Simulation summary

## α-quartz SiO2 (P3221), vacancy of Si, charge -3, spin 1/2, about C1 symmetry, nucleus: O with 2 Si at 1.61 to 1.62 Å, part of the defect, 3.55 Å from the atom with the most spin
DFT-HSE06 results
remark: HSE06, which gave the structure, may spread the hole too far
Fermi contact hyperfine coupling a_iso of ¹⁷O: 0.10 MHz
¹⁷O dipolar hyperfine coupling T (A∥ = a_iso + 2T): -0.18 MHz
C_Q(¹⁷O): -6.03 MHz
η_EFG: 0.20
spin-up minus spin-down electron count in the atom's Voronoi cell: -0.001 electrons